## V5Al2C3 in R-3m, #166, Vac_C^{0} center (site 2 of 2), 40-site supercell, all Δμ = 0 relative to the elemental phases
r2SCAN results
formation energy E_f: 1.61 eV

## CaPdGa11 in P-1, #2, V_Ga^{0} center (12-fold site), 26-site supercell, all Δμ = 0 relative to the elemental phases
HSE06 results
remark: doubtful: it includes the strain energy of another functional's geometry
formation energy E_f: -0.02 eV

## Mg3TiRh4 in P4/mmm, neutral Ti-on-Mg antisite (site 2 of 3), 32-atom cell, from the pure elements
HSE06 results
remark: doubtful: it includes the strain energy of another functional's geometry
formation energy E_f: -1.76 eV

## HSbS2 in P-1, neutral H vacancy, 32-atom cell, from the pure elements
MACE-MPA-0+D3(BJ) (machine-learned potential) results
formation energy E_f: 0.67 eV

## HfPd5Zn in P4/mmm, #123, V_Pd^{0} center (12-fold site), 28-site supercell, all Δμ = 0 relative to the elemental phases
PBEsol results
formation energy E_f: 1.88 eV

## Pb5CdSe3Te3 in P1, #1, V_Pb^{0} center (next to 5 Se and 1 Te), 24-site supercell, all Δμ = 0 relative to the elemental phases
PBEsol results
formation energy E_f: 1.98 eV

## Cd3ZnSe2Te2 in R3m, #160, V_Se^{0} center (site 1 of 2), 32-site supercell, all Δμ = 0 relative to the elemental phases
r2SCAN results
formation energy E_f: 3.30 eV

## La6RhZn2 in P-62m, neutral O interstitial, 27-atom cell, from the pure elements
PBEsol results
formation energy E_f: -4.78 eV

## Co3Ga2Ge in Cmmm, neutral Ge vacancy, 24-atom cell, from the pure elements
PBEsol results
formation energy E_f: 1.02 eV

## GeRhTe3, V_Rh^{0} center in a sheet, 30-site supercell, all Δμ = 0 relative to the elemental phases
PET-OMat-S (machine-learned potential) results
formation energy E_f: 2.68 eV

## InAl2N3 in Cc, #9, V_N^{0} center (site 1 of 3), 36-site supercell, all Δμ = 0 relative to the elemental phases
HSE06 results
remark: doubtful: it includes the strain energy of another functional's geometry
formation energy E_f: 3.82 eV

## Fe2CoAl4 in I4/mmm, neutral Fe vacancy, 28-atom cell, from the pure elements
SevenNet-l3i5 (machine-learned potential) results
formation energy E_f: 0.99 eV

## ZrPtSe2Te2 in P3m1, #156, V_Zr^{0} center (next to 3 Se and 3 Te), 36-site supercell, all Δμ = 0 relative to the elemental phases
N12 results
remark: doubtful: it includes the strain energy of another functional's geometry
formation energy E_f: 4.46 eV

## Nb5Ge3 in P63/mcm, #193, V_Nb^{0} center (8-fold site), germanium-rich, 32 atoms/cell
MACE-MPA-0 (machine-learned potential) results
formation energy E_f: 0.51 eV

## SrPtO3 in Cmcm, #63, H_i^{0} center, 30-site supercell, all Δμ = 0 relative to the elemental phases
LAK results
remark: doubtful: it includes the strain energy of another functional's geometry
formation energy E_f: 0.83 eV

## RuNiCu9Al in P3m1, #156, V_Cu^{0} center (next to 3 Al, 10 Cu and 1 Ru), 36-site supercell, all Δμ = 0 relative to the elemental phases
r2SCAN+rVV10 results
formation energy E_f: 0.91 eV

## Rh2ZnB in P21/m, neutral Rh-on-Zn antisite, 32-atom cell, from the pure elements
MACE-MPA-0 (machine-learned potential) results
formation energy E_f: 1.51 eV

## Ti8AlC4 in I4/m, neutral Ti vacancy (site 1 of 2), 26-atom cell, from the pure elements
PET-MAD-S 1.6 (machine-learned potential) results
formation energy E_f: 4.26 eV

## Cu4SnSb in F-43m, #216, Sn_Sb^{0} center, 24-site supercell, all Δμ = 0 relative to the elemental phases
PET-OMat-S (machine-learned potential) results
formation energy E_f: -0.21 eV

## FeIrRhPd in P4mm, #99, Ir_Rh^{0} center, 32-site supercell, all Δμ = 0 relative to the elemental phases
MACE-MPA-0 (machine-learned potential) results
formation energy E_f: 0.10 eV

## InAl5As6 in P1, neutral O interstitial, 36-atom cell, from the pure elements
AM05 results
remark: doubtful: it includes the strain energy of another functional's geometry
formation energy E_f: -1.26 eV

## YNiO3 in R-3c, neutral Ni-on-Y antisite, 40-atom cell, from the pure elements
PBEsol results
remark: doubtful: the cell's symmetry or starting geometry may have kept it from a lower structure
formation energy E_f: 8.72 eV

## Cd3S2Te in P3m1, #156, V_Cd^{0} center (next to 4 S), 24-site supercell, all Δμ = 0 relative to the elemental phases
LDA results
remark: doubtful: it includes the strain energy of another functional's geometry
formation energy E_f: 3.31 eV

## GaAl3As2Sb2 in R3m, #160, Sb_As^{0} center (next to 4 Al), 32-site supercell, all Δμ = 0 relative to the elemental phases
r2SCAN results
formation energy E_f: 0.68 eV

## Ru2Ni3CuAl6 in P4mm, #99, V_Ru^{0} center (site 1 of 2), 48-site supercell, all Δμ = 0 relative to the elemental phases
PET-OMat-S (machine-learned potential) results
formation energy E_f: 1.35 eV

## Pb5SnS5Se in Pm, #6, V_Pb^{0} center (site 5 of 5), 24-site supercell, all Δμ = 0 relative to the elemental phases
r2SCAN+rVV10 results
formation energy E_f: 2.24 eV

## In9SnBi2 in P4/mmm, #123, Sn_Bi^{0} center, 24-site supercell, all Δμ = 0 relative to the elemental phases
r2SCAN+SOC results
remark: doubtful: it includes the strain energy of another functional's geometry
formation energy E_f: -0.04 eV

## La3Y2Sn3 in P63/mcm, #193, V_La^{0} center, 32-site supercell, all Δμ = 0 relative to the elemental phases
r2SCAN results
formation energy E_f: 2.73 eV

## Mo4Co3 in Cmmm, #65, Co_Mo^{0} center (14-fold site), cobalt-rich, 28 atoms/cell
r2SCAN results
formation energy E_f: -0.04 eV

## CsCu4Se3 in P4/mmm, #123, V_Se^{0} center (8-fold site), 32-site supercell, all Δμ = 0 relative to the elemental phases
LDA results
remark: doubtful: it includes the strain energy of another functional's geometry
formation energy E_f: 1.60 eV

## CdHgZn4S6 in P3m1, neutral S vacancy (site 1 of 6), 36-atom cell, from the pure elements
r2SCAN results
formation energy E_f: 0.99 eV

## MoVSe4 in Pmma, #51, Se_V^{0} center, 24-site supercell, all Δμ = 0 relative to the elemental phases
TM results
remark: doubtful: it includes the strain energy of another functional's geometry
formation energy E_f: 3.86 eV